First-principles data

[r2SCAN+rVV10] Al2In4S9 (space group Cmc21): calculated band gap = 2.17 eV